Calculated properties

r²SCAN gives the 11 non-hydroxyl O atoms (those within 4 Å of the defect) at interstitial H (charge +1; as a hydroxyl; nearest metals In at 2.6 Å, In at 2.7 Å, Zn at 2.8 Å, Zn at 3.0 Å and In at 3.1 Å) in low-density non-crystalline InGaZnO₄ (mass density 5.53 g/cm³) (remark: not checked against measurements; a learned potential made the glass; without the cell's charged background, about 0.2 eV higher per unit of positive charge) a mean O 1s ΔBE (initial state, same atoms, defective minus defect-free) of -0.07 eV.